{"formula": "W2MoSi3Ge3", "sg": "C2", "xc": "LDA", "ρ [g/cm^3]": 10.23, "average distance from each atom to its closest neighbor [Å]": 2.580, "a [Å]": 4.647, "b-axis length [Å]": 8.057, "c lattice constant [Å]": 6.638, "angle between the a and c axes of the conventional cell [degrees]": 90.05}
{"formula": "BPSO3", "sg": "P1, No. 1", "xc": "PBEsol", "ρ [g/cm^3]": 2.627, "average distance from each atom to its closest neighbor [Å]": 1.559, "a [Å]": 4.411, "b-axis length [Å]": 4.558, "c lattice constant [Å]": 4.975, "average bond length from O to its 2 closest atoms [Å]": 1.507}
{"formula": "In2Ga2PSbAs2", "sg": "C2, No. 5", "xc": "PBE", "ρ [g/cm^3]": 5.124, "average distance from each atom to its closest neighbor [Å]": 2.512, "a [Å]": 13.32, "b-axis length [Å]": 6.041, "c lattice constant [Å]": 6.040, "angle between the a and c axes of the conventional cell [degrees]": 116.4}
{"formula": "SnSeS", "sg": "Imma, No. 74", "xc": "PBEsol", "ρ [g/cm^3]": 5.132, "average distance from each atom to its closest neighbor [Å]": 2.623, "a [Å]": 7.396, "b-axis length [Å]": 7.633, "c lattice constant [Å]": 10.53, "average bond length from S to its 3 closest atoms [Å]": 2.586}
{"formula": "Sb4SeS2Te3", "sg": "Cm, No. 8", "xc": "PBEsol", "ρ [g/cm^3]": 5.999, "average distance from each atom to its closest neighbor [Å]": 2.824, "a [Å]": 19.39, "b-axis length [Å]": 4.101, "c lattice constant [Å]": 7.101, "angle between the a and c axes of the conventional cell [degrees]": 96.65}
{"formula": "Si3GeC4", "sg": "P-43m, No. 215", "xc": "PBEsol", "ρ [g/cm^3]": 3.969, "average distance from each atom to its closest neighbor [Å]": 1.901, "a [Å]": 4.409, "average bond length from Si to its 4 closest atoms [Å]": 1.893, "average bond length from Ge to its 4 closest atoms [Å]": 1.960}
{"formula": "Re2SbS2", "sg": "P2_1/m, No. 11", "xc": "PBE", "ρ [g/cm^3]": 9.891, "average distance from each atom to its closest neighbor [Å]": 2.424, "a [Å]": 6.398, "b-axis length [Å]": 3.159, "c lattice constant [Å]": 9.551, "angle between the a and c axes of the conventional cell [degrees]": 103.8}
{"formula": "Cs2CdHgCl6 (cesium cadmium mercury chloride)", "sg": "Fm-3m, No. 225", "xc": "PBEsol", "ρ [g/cm^3]": 4.557, "average distance from each atom to its closest neighbor [Å]": 2.826, "a [Å]": 10.49, "average bond length from Cd to its 6 closest atoms [Å]": 2.601, "average bond length from Hg to its 6 closest atoms [Å]": 2.643}
{"formula": "Sn2PbSi2Ge5", "sg": "C2, No. 5", "xc": "PBEsol", "ρ [g/cm^3]": 5.569, "average distance from each atom to its closest neighbor [Å]": 2.483, "a [Å]": 13.14, "b-axis length [Å]": 5.918, "c lattice constant [Å]": 9.298, "angle between the a and c axes of the conventional cell [degrees]": 134.6}
{"formula": "SnGeTe2", "sg": "P4/mmm", "xc": "PBEsol", "ρ [g/cm^3]": 6.508, "average distance from each atom to its closest neighbor [Å]": 3.054, "average bond length from Sn to its 6 closest atoms [Å]": 3.054, "average bond length from Ge to its 6 closest atoms [Å]": 3.054}
{"formula": "MgZnCdO3 (magnesium zinc cadmium oxide)", "sg": "Cm, No. 8", "xc": "PBEsol", "ρ [g/cm^3]": 5.251, "average distance from each atom to its closest neighbor [Å]": 2.003, "a [Å]": 12.29, "b-axis length [Å]": 3.360, "c lattice constant [Å]": 7.885, "angle between the a and c axes of the conventional cell [degrees]": 103.8}
{"formula": "InAl4GaAs6", "sg": "P3m1", "xc": "PBEsol", "ρ [g/cm^3]": 4.331, "average distance from each atom to its closest neighbor [Å]": 2.474, "a [Å]": 4.051, "average bond length from Ga to its 4 closest atoms [Å]": 2.473, "average bond length from Al to its 4 closest atoms [Å]": 2.471}